Ni3Si (Pm-3m), +1% uniaxial strain along [110] by PET-OMAD-S (machine-learned potential) => lowest zone-centre optic mode frequency (negative when imaginary) 199.9 cm^-1
KSnAs (P3m1, No. 156) by DFT (PBEsol) => lowest zone-centre optic mode frequency (negative when imaginary) 86.75 cm^-1, directionally averaged lattice thermal conductivity κL at room temperature 2.561 W/(m K), in-plane (⊥ c) lattice thermal conductivity at room temperature 3.023 W/(m K), c-axis phonon thermal conductivity κph at room temperature 1.637 W/(m K), directionally averaged lattice thermal conductivity at room temperature without isotope scattering 2.593 W/(m K)
LiS8 (C2/m, No. 12) by r2SCAN+D3(BJ) => lowest zone-centre optic mode frequency (negative when imaginary) -80.34 cm^-1
CdCuOS (P4/nmm, No. 129), (100) biaxial strain, ε = -0.75% by DFT (PBEsol) => lowest zone-centre optic mode frequency (negative when imaginary) 23.34 cm^-1
Zn3NF3 (Pm-3m) by PET-MAD-S 1.6 (machine-learned potential) => lowest zone-centre optic mode frequency (negative when imaginary) 104.6 cm^-1, directionally averaged lattice thermal conductivity κL at room temperature 4.981 W/(m K), directionally averaged lattice thermal conductivity at room temperature without isotope scattering 5.012 W/(m K)
bismuth sulfobromide (P3m1, No. 156) by r2SCAN+D3(BJ) => lowest zone-centre optic mode frequency (negative when imaginary) 73.33 cm^-1, directionally averaged lattice thermal conductivity κL at room temperature 2.739 W/(m K), in-plane (⊥ c) lattice thermal conductivity at room temperature 3.648 W/(m K), c-axis phonon thermal conductivity κph at room temperature 0.919 W/(m K), directionally averaged lattice thermal conductivity at room temperature without isotope scattering 2.749 W/(m K)
antifluorite magnesium silicide, +1.2% uniaxial strain parallel to [001] by WC => lowest zone-centre optic mode frequency (negative when imaginary) 248.7 cm^-1
C49 HfSi2 (Cmcm) by PET-OMAD-S (machine-learned potential) => lowest zone-centre optic mode frequency (negative when imaginary) 115.2 cm^-1
YPd2ZnGa2 (P-3m1, No. 164) by PET-OMat-S (machine-learned potential) => lowest zone-centre optic mode frequency (negative when imaginary) 83.35 cm^-1
Hf4N (Pm-3m), -2.25% uniaxial strain along [001] by HSE03 => lowest zone-centre optic mode frequency (negative when imaginary) 90.32 cm^-1
BaMgOS (P63mc) by DFT (r2SCAN) => lowest zone-centre optic mode frequency (negative when imaginary) 52.25 cm^-1, mean clamped-ion dielectric constant 3.776, n∞ (orientational average) 1.943, optical anisotropy Δn (ne − no) -0.083
Pd5InGe (P4/mmm) by DFT (PBEsol) => lowest zone-centre optic mode frequency (negative when imaginary) 91.17 cm^-1, 300 K lattice-scattering resistivity in the basal plane 8.173 μΩ-cm, phonon-induced electrical resistivity in the c direction at room temperature 6.892 μΩ-cm, e-ph coupling constant 0.168, electron mean free path at room temperature 19.69 nm
Li2InGaTe4 (I-4, No. 82) by PET-OMat-S (machine-learned potential) => lowest zone-centre optic mode frequency (negative when imaginary) 44.73 cm^-1
TaVMoRu (P4mm, No. 99), (100) biaxial strain, ε = +1.5% by hybrid DFT (HSE06) => lowest zone-centre optic mode frequency (negative when imaginary) 127.0 cm^-1
NaBaTa2O6 (P4/mmm) by DFT (PBEsol) => lowest zone-centre optic mode frequency (negative when imaginary) 59.68 cm^-1, 300 K lattice-scattering resistivity in the basal plane 12.84 μΩ-cm, phonon-induced electrical resistivity in the c direction at room temperature 11.95 μΩ-cm, e-ph coupling constant 0.183, electron mean free path at room temperature 17.83 nm
Ga2B2AsP3 (Pm), on the lattice of Al2B2AsP3 by DFT (PBEsol) => lowest zone-centre optic mode frequency (negative when imaginary) 75.13 cm^-1
thorium nitride fluoride (R-3m, No. 166), (0001) in-plane biaxial strain of +2.25%, no out-of-plane cell relaxation by hybrid DFT (HSE06) => lowest zone-centre optic mode frequency (negative when imaginary) 94.38 cm^-1
cubic hafnium(IV) nitride by DFT (r2SCAN) => lowest zone-centre optic mode frequency (negative when imaginary) 91.38 cm^-1
Nb3Al5 (Cmmm) by SevenNet-0 (machine-learned potential) (remark: doubtful: it relaxed to a cell whose proportions differ from the given one's by over 8%) => lowest zone-centre optic mode frequency (negative when imaginary) 80.45 cm^-1
TiRh2Ge2 (I4/mmm, No. 139), (001) in-plane biaxial strain of +3%, no out-of-plane cell relaxation by DFT (PBEsol) => lowest zone-centre optic mode frequency (negative when imaginary) 32.91 cm^-1
C54 titanium digermanide (Fddd, No. 70), -1% uniaxial strain parallel to [001] by PET-OMAD-S (machine-learned potential) => lowest zone-centre optic mode frequency (negative when imaginary) 105.1 cm^-1
Hf2GaC (R3m, No. 160) by PET-OMAD-S (machine-learned potential) => lowest zone-centre optic mode frequency (negative when imaginary) 94.00 cm^-1
Li2RaGeSe4 (I-42m, No. 121) by PET-MAD-S 1.6 (machine-learned potential) => lowest zone-centre optic mode frequency (negative when imaginary) 51.72 cm^-1
Hf2CCd (R3m, No. 160) by DFT (PBEsol) => lowest zone-centre optic mode frequency (negative when imaginary) 68.06 cm^-1, 300 K lattice-scattering resistivity in the basal plane 25.48 μΩ-cm, phonon-induced electrical resistivity in the c direction at room temperature 108.6 μΩ-cm, e-ph coupling constant 0.467, electron mean free path at room temperature 5.286 nm
Rb2AuCl (R-3m) by DFT (r2SCAN) => lowest zone-centre optic mode frequency (negative when imaginary) 54.25 cm^-1
NaLuO2 (P63/mmc) by DFT (PBEsol) => lowest zone-centre optic mode frequency (negative when imaginary) 33.13 cm^-1, mean clamped-ion dielectric constant 3.730, n∞ (orientational average) 1.931, optical anisotropy Δn (ne − no) -0.257
L21 ZrPd2In by DFT (PBEsol) => lowest zone-centre optic mode frequency (negative when imaginary) 83.19 cm^-1
CsNaTe (P-6m2, No. 187) by DFT (PBEsol) => lowest zone-centre optic mode frequency (negative when imaginary) 47.30 cm^-1, mean clamped-ion dielectric constant 4.380, n∞ (orientational average) 2.093
Ag2SnSe2Te (Cmc21, No. 36) by DFT (r2SCAN) => lowest zone-centre optic mode frequency (negative when imaginary) 20.94 cm^-1
BaCaIn2Al2Te8 (P422, No. 89), (001) in-plane biaxial strain of -3%, no out-of-plane cell relaxation by DFT (r2SCAN) => lowest zone-centre optic mode frequency (negative when imaginary) 41.57 cm^-1, mean clamped-ion dielectric constant 7.789, n∞ (orientational average) 2.791
Ba2PdLi (R3m) by hybrid DFT (HSE06) (remark: doubtful: differences from other cells or methods may come from unequal k-meshes, smearings or other settings) => lowest zone-centre optic mode frequency (negative when imaginary) 45.18 cm^-1
Ta2MoNi (P4/mmm, No. 123) by PET-OMat-S (machine-learned potential) => lowest zone-centre optic mode frequency (negative when imaginary) 82.71 cm^-1